We ran r2SCAN on CaPdO3 [Pnma] and found that its density of states effective mass for electrons is 2.9 m_0, its N_c at 300 K is 1.3e+20 per cm³, its ΔE to next CB is 0.00 eV, its effective mass of holes is 2.5 m_0, its DOS effective mass m*_DOS (holes) is 6.0 m_0 and its effective density of states for holes at T = 300 K is 3.7e+20 per cm³.
When KMgGaF6 [Imma] is calculated with r2SCAN, the density of states effective mass for electrons is 0.58 m_0, the N_c at 300 K is 1.1e+19 per cm³, the ΔE to next CB is 3.00 eV, the effective mass of holes is 6.6 m_0, the DOS effective mass m*_DOS (holes) is 10 m_0 and the effective density of states for holes at T = 300 K is 8.5e+20 per cm³.
When C18H16FNO [P21, No. 4] is calculated with r2SCAN+rVV10, the density of states effective mass for electrons is 2.9 m_0, the N_c at 300 K is 1.2e+20 per cm³, the ΔE to next CB is 0.17 eV, the effective mass of holes is 21 m_0, the DOS effective mass m*_DOS (holes) is 11 m_0 and the effective density of states for holes at T = 300 K is 9.6e+20 per cm³.
When C8H26O4Pt2 [P-1, No. 2] is calculated with r2SCAN+rVV10, the density of states effective mass for electrons is 3.6 m_0, the N_c at 300 K is 1.7e+20 per cm³, the ΔE to next CB is 0.04 eV, the effective mass of holes is 39 m_0, the DOS effective mass m*_DOS (holes) is 10 m_0 and the effective density of states for holes at T = 300 K is 8.3e+20 per cm³.
When C19H14NP [P-1, No. 2] is calculated with r2SCAN+rVV10, the density of states effective mass for electrons is 8.0 m_0, the N_c at 300 K is 5.7e+20 per cm³, the ΔE to next CB is 0.09 eV, the effective mass of holes is 17 m_0, the DOS effective mass m*_DOS (holes) is 9.2 m_0 and the effective density of states for holes at T = 300 K is 7.1e+20 per cm³.
When C4H7ONICl [P-1, No. 2] is calculated with r2SCAN+rVV10, the density of states effective mass for electrons is 12 m_0, the N_c at 300 K is 1.1e+21 per cm³, the ΔE to next CB is 0.10 eV, the effective mass of holes is 2.7 m_0, the DOS effective mass m*_DOS (holes) is 4.4 m_0 and the effective density of states for holes at T = 300 K is 2.3e+20 per cm³.
We ran r2SCAN+rVV10 on KTcBr6Cl [P1, No. 1] and found that its density of states effective mass for electrons is 7.4 m_0, its N_c at 300 K is 5e+20 per cm³, its energy difference from the first conduction band to the next with the same spin is 0.07 eV, its effective mass of holes is 5.3 m_0, its DOS effective mass m*_DOS (holes) is 6.9 m_0 and its effective density of states for holes at T = 300 K is 4.6e+20 per cm³.
We ran r2SCAN+rVV10 on C19H18FNO [P21, No. 4] and found that its density of states effective mass for electrons is 14 m_0, its N_c at 300 K is 1.3e+21 per cm³, its ΔE to next CB is 0.00 eV, its effective mass of holes is 34 m_0, its DOS effective mass m*_DOS (holes) is 13 m_0 and its effective density of states for holes at T = 300 K is 1.2e+21 per cm³.
When LiSrYS3 [C2/m] is calculated with r2SCAN, the density of states effective mass for electrons is 0.49 m_0, the N_c at 300 K is 8.5e+18 per cm³, the ΔE to next CB is 0.82 eV, the effective mass of holes is 1.4 m_0, the DOS effective mass m*_DOS (holes) is 3.1 m_0 and the effective density of states for holes at T = 300 K is 1.3e+20 per cm³.
We ran r2SCAN+rVV10 on C19H15ClN2O [P-1, No. 2] and found that its density of states effective mass for electrons is 5.8 m_0, its N_c at 300 K is 3.5e+20 per cm³, its ΔE to next CB is 0.02 eV, its effective mass of holes is 15 m_0, its DOS effective mass m*_DOS (holes) is 9.2 m_0 and its effective density of states for holes at T = 300 K is 7e+20 per cm³.
We ran r2SCAN on TlCaF5 (thallium calcium fluoride) [C2/c, No. 15] and found that its density of states effective mass for electrons is 0.78 m_0, its N_c at 300 K is 1.7e+19 per cm³, its ΔE to next CB is 1.39 eV, its effective mass of holes is 3.4 m_0, its DOS effective mass m*_DOS (holes) is 5.3 m_0 and its effective density of states for holes at T = 300 K is 3.1e+20 per cm³.
We ran r2SCAN+U on CsNiPdF6 [C2] and found that its density of states effective mass for electrons is 11 m_0, its N_c at 300 K is 8.9e+20 per cm³, its energy difference from the first conduction band to the next with the same spin is 3.79 eV, its energy offset to the CBM of the other spin channel is 0.50 eV, its effective mass of holes is 19 m_0 and its DOS effective mass m*_DOS (holes) is 10 m_0.
When Mg3MoO6 (magnesium molybdenum oxide) [R-3, No. 148] is calculated with r2SCAN, the density of states effective mass for electrons is 8.7 m_0, the N_c at 300 K is 6.4e+20 per cm³, the ΔE to next CB is 0.00 eV, the effective mass of holes is 6.7 m_0, the DOS effective mass m*_DOS (holes) is 9.1 m_0 and the effective density of states for holes at T = 300 K is 6.9e+20 per cm³.
We ran r2SCAN+U on CsMo2O2(PO4)(P2O7) [P2/c] and found that its density of states effective mass for electrons is 15 m_0, its N_c at 300 K is 1.5e+21 per cm³, its energy difference from the first conduction band to the next with the same spin is 0.00 eV, its effective mass of holes is 21 m_0, its DOS effective mass m*_DOS (holes) is 12 m_0 and its effective density of states for holes at T = 300 K is 1.1e+21 per cm³.
We ran r2SCAN+rVV10 on GaAlSeS [P3m1] and found that its density of states effective mass for electrons is 1.4 m_0, its N_c at 300 K is 4e+19 per cm³, its ΔE to next CB is 0.97 eV, its effective mass of holes is 0.57 m_0, its DOS effective mass m*_DOS (holes) is 1.4 m_0 and its effective density of states for holes at T = 300 K is 4.3e+19 per cm³.
When Rb4U3SnS12 (rubidium uranium tin sulfide) [Im-3m, No. 229] is calculated with r2SCAN+rVV10, the density of states effective mass for electrons is 6.7 m_0, the N_c at 300 K is 4.4e+20 per cm³, the ΔE to next CB is 0.00 eV, the effective mass of holes is 47 m_0, the DOS effective mass m*_DOS (holes) is 23 m_0 and the effective density of states for holes at T = 300 K is 2.7e+21 per cm³.